{"compound": "Al", "space_group": "Fm-3m", "system": "at 2.5 GPa", "method": "PET-OMAD-S (machine-learned potential)", "bulk modulus [GPa]": 88, "measured": "Al (Fm-3m) at ambient pressure: bulk modulus = 70 GPa (approximate)"}